First-principles data

Q: What does r2SCAN+D3(BJ)-ATM give for Ge substituting for P (next to 1 P) in Ba5P4 (space group Cmce) (1 in 16)?
A: The cell spin magnetic moment is 1 μ_B and the maximum local spin moment is 0.189 μ_B.

Task: estimate the r2SCAN+rVV10 result for a neutral Mo vacancy in MoBr3 (space group Pmmn) (32-atom cell).
Answer: cell spin magnetic moment 0.000 μ_B and maximum local spin moment 2.218 μ_B

Task: estimate the HSE12 result for a neutral F vacancy (next to 1 La and 1 Mn) in LaMnF5 (space group C2/c) (28-atom cell) (remark: not the ground state; doubtful: the run may have ended in a false, metastable or unconverged electronic or spin state).
Answer: cell spin magnetic moment 19 μ_B

Task: estimate the r2SCAN+D3(BJ) result for an Al substitutional on Ge (AlGe) in Ga₂Ge₂O₇ (space group C2/m) (site fraction 1/6) (remark: doubtful: the cell isn't fully relaxed).
Answer: cell spin magnetic moment 1 μ_B and maximum local spin moment 0.599 μ_B

Task: estimate the PBEsol result for a neutral F vacancy in Sr2FeO3F (space group I4mm) (28-atom cell).
Answer: cell spin magnetic moment 1 μ_B and maximum local spin moment 3.354 μ_B

Task: estimate the HSE06 result for a Pd substitutional on Ta (PdTa) (site 1 of 2) in BiTaO₄ (bismuth tantalate) (space group P1̄) (site fraction 1/4).
Answer: cell spin magnetic moment 1 μ_B and maximum local spin moment 0.287 μ_B

Task: estimate the PBEsol result for Sn substituting for Bi in BiInMn2O6 (space group R3) (1 in 4).
Answer: cell spin magnetic moment 33 μ_B and maximum local spin moment 3.642 μ_B

Task: estimate the GAM result for a Zn substitutional on Al (ZnAl) in AlN (aluminum nitride) (space group F4̄3m) (site fraction 1/27).
Answer: cell spin magnetic moment 1 μ_B and maximum local spin moment 0.127 μ_B